| compound | space group | method | remark | net moment [μB/atom] |
|---|---|---|---|---|
| Na3Ga3As4O12 | F-43c | r2SCAN | - | 0.00 |
| Ca8Gd15CuO32 | C2/m | r2SCAN | the magnetic order is undecided | 0.12 |
| MgSi4C4O | P3m1 | PBEsol | - | 0.00 |
| CaNdScO4 | Pnma | r2SCAN | 4f moments left out | 0.00 |
| KWO3F | P321 | r2SCAN | - | 0.00 |
| trirutile Fe2TeO6 | - | r2SCAN | - | 0.00 |
| Ag4Zn4Sn3O12 | R3m | HSE06 | - | 0.00 |
| ScRh3Ga2 | P-3m1 | r2SCAN | - | 0.00 |